Calculated properties

compound; space group; method; result
Ca3V2O3S4; #173; r2SCAN; "electron DOS mass mde 4.2 m_e; conduction band effective density of states Nc at room temperature 2.1e+20 per cm³; energy offset of the next same-spin conduction band 0.46 eV; spin splitting between the conduction band edges 0.44 eV; hole effective mass mh* 1.8 m_e; hole DOS mass mdh 6.2 m_e"
C16H19BrO3; #2; r2SCAN+rVV10; "EFG tensor eigenvalue Vzz for Br 73.4 ×10²¹ V/m²; Br quadrupolar asymmetry parameter ηQ 0.09; modulus of the bromine nuclear quadrupole coupling e²Qq/h 548 MHz; Br NQR frequency ν_NQR (highest line) 274 MHz"
SrRh4Si3; P4/mmm; r2SCAN; resistivity–mean free path product along the worst axis 17.0 ×10⁻¹⁶ Ω m²
Ba2MgMoO6; #225; r2SCAN; "average Bader volume per Ba atom 21.0 Å3; average Bader volume per Mg atom 4.7 Å3; average Bader volume per Mo atom 8.3 Å3; average Bader volume per O atom 13.0 Å3"
Rb2PuTa3O12; #166; r2SCAN+U; "rubidium 4p occupation number per atom 6.0; occupied Rb 4p band centre relative to the VBM -9.18 eV; plutonium 6d occupation number per atom 1.6; occupied Pu 6d band centre relative to the VBM -3.71 eV; plutonium 5f occupation number per atom 4.7; occupied Pu 5f band centre relative to the VBM -2.27 eV"
CaTa2Ir2; #139; r2SCAN; "CIELAB lightness L* 70; CIE a* 2; b* 1; CIE 1976 a,b chroma 3"
YMg2Zn9; #166; r2SCAN; "CIELAB lightness L* 86; CIE a* -2; b* -1; CIE 1976 a,b chroma 2"
La2RhPd3In2; #156; r2SCAN; "CIELAB lightness L* 73; CIE a* 5; b* -1; CIE 1976 a,b chroma 5"
Li3OsO4; #13; r2SCAN shifted to the HSE06 gap; "calculated offset of the absorption onset above the band gap 0.04 eV; direct absorption edge (α = 10 μm⁻¹) 2.81 eV; coefficient of direct absorption for 589 nm light 0.00 per μm; theoretical maximum power conversion efficiency of a 0.5 μm thick solar cell from direct absorption 7.7 %"
Fr2Na3Cl5; #71; r2SCAN+rVV10 shifted to the HSE06 gap; "direct absorption edge (α = 1 μm⁻¹) 5.68 eV; calculated offset of the absorption onset above the band gap 0.11 eV; direct absorption edge (α = 10 μm⁻¹) 6.85 eV; coefficient of direct absorption for 589 nm light 0.00 per μm; theoretical maximum power conversion efficiency of a 0.5 μm thick solar cell from direct absorption 0.0 %"
ThCr2Si2-type ScCo2Si2; -; r2SCAN; "elastic constant C11 291 GPa; elastic constant C12 121 GPa; elastic constant C13 104 GPa; elastic constant C33 305 GPa; elastic constant C44 107 GPa; elastic constant C66 133 GPa"
Ag2Zn; I4/mmm; r2SCAN; "absorption cross section per unit volume of a small sphere in water from 400 to 700 nm 33 μm²/μm³; absorption cross section per unit volume of a small sphere in water from 700 to 1350 nm 0.68 μm²/μm³"
Pb2CrF6; #2; r2SCAN+U shifted to the HSE06 gap; "direct absorption edge (α = 1 μm⁻¹) 3.91 eV; calculated offset of the absorption onset above the band gap 0.16 eV; direct absorption edge (α = 10 μm⁻¹) 6.55 eV; coefficient of direct absorption for 589 nm light 0.00 per μm; theoretical maximum power conversion efficiency of a 0.5 μm thick solar cell from direct absorption 0.1 %"
L12 Zr3Al; -; r2SCAN; "absorption cross section per unit volume of a small sphere in water from 400 to 700 nm 13 μm²/μm³; absorption cross section per unit volume of a small sphere in water from 700 to 1350 nm 4.2 μm²/μm³"
KTl2V3F12; #166; r2SCAN+U shifted to the HSE06 gap; "long-wavelength refractive index 1.60; electronic part of the relative permittivity (εel) 2.57; refractive index at a wavelength of 589 nm 1.62; zero-frequency electronic birefringence Δn(0) 0.057; 589 nm birefringence 0.057; Abbe number 40"
PaF5; #87; r2SCAN+rVV10; "K/μ 1.86; longitudinal wave velocity 2.96 km/s; S-wave velocity VS 1.66 km/s; average sound velocity 1.85 km/s; θ_Debye 223 K; κ_min 0.57 W/(m·K)"
NaYSnCl6; #163; r2SCAN+rVV10; "electron DOS mass mde 2.6 m_e; conduction band effective density of states Nc at room temperature 1e+20 per cm³; energy difference between the first and second conduction bands 0.16 eV; hole effective mass mh* 0.77 m_e; hole DOS mass mdh 0.73 m_e; VB effective density of states at room temperature 1.6e+19 per cm³"
AgInGa6; #25; r2SCAN; mean atomic volume 19 Å3/atom
BaTe2F10; C2/c; GW (G0W0 from r2SCAN); calculated bandgap 8.5 eV
CsTl2YF6; #148; r2SCAN; "electron DOS mass mde 1.3 m_e; conduction band effective density of states Nc at room temperature 3.9e+19 per cm³; energy difference between the first and second conduction bands 0.84 eV; hole effective mass mh* 5.5 m_e; hole DOS mass mdh 6.6 m_e; VB effective density of states at room temperature 4.3e+20 per cm³"
ZrFe4Cu; #216; r2SCAN; "average Bader volume per Zr atom 13.6 Å3; average Bader volume per Fe atom 13.4 Å3; average Bader volume per Cu atom 14.5 Å3"
AgCu3In4Te8; #1; r2SCAN+rVV10; electron effective mass 0.07 m_e
anti-Ruddlesden-Popper Ca4P2O; -; r2SCAN; "K/μ 1.37; longitudinal wave velocity 7.10 km/s; S-wave velocity VS 4.31 km/s; average sound velocity 4.77 km/s; θ_Debye 509 K; κ_min 1.1 W/(m·K)"
Ca2Au2In3Al; Cm; r2SCAN; "absorption cross section per unit volume of a small sphere in water from 400 to 700 nm 13 μm²/μm³; absorption cross section per unit volume of a small sphere in water from 700 to 1350 nm 5.6 μm²/μm³"
Mg3Ag4Zn2In2; #164; r2SCAN; "imaginary dielectric function ε2 (interband only) at 3 eV 9.4; imaginary dielectric function ε2 (interband only) at 5 eV 1.8"
Sr3Au2; #127; r2SCAN; "ωp 2.60 eV; square root of the mean-square Fermi velocity 3.26 ×10⁵ m/s; λ × ρ0 26.2 ×10⁻¹⁶ Ω m²; smallest intraband plasma frequency 2.53 eV; plasma frequency along the direction where it is highest 2.74 eV; resistivity–mean free path product along the best axis 25.4 ×10⁻¹⁶ Ω m²"
Zr5RhCu4; #123; r2SCAN; "shear modulus 37.4 GPa; elastic modulus 103 GPa; ν 0.37; ρ_calc 7.76 g cm⁻³; inverse volume compressibility 133 GPa; universal anisotropy factor AU 0.39"
KSbBrF3; #2; HSE06; "calculated minimum direct band gap 4.87 eV; calculated band gap with SOC 4.61 eV; calculated minimum direct band gap with spin-orbit coupling 4.77 eV"
Ga4SnO7; #31; HSE06; calculated bandgap 3.9 eV
CoGa2O4; Imma; r2SCAN+U; electron effective mass 0.28 m_e
LiBi(BO3)2; R-3; r2SCAN shifted to the HSE06 gap; "refractive index at 589 nm (E ⊥ c) 2.15; refractive index at 589 nm for light polarized along c 1.90"
Hf2MnCoIr2Al2; P-4m2; r2SCAN+SOC; "MAE per unit volume -5.44 MJ/m³; E_MAE -2.1 meV per magnetic atom; total spin magnetisation (μ₀M_spin) 0.19 T"